Calculated properties

1. Si: the Si(001) surface with 3 Cl added and 2 Si removed, structure e0a314: r²SCAN energy difference ΔE with respect to the starting configuration -0.31 eV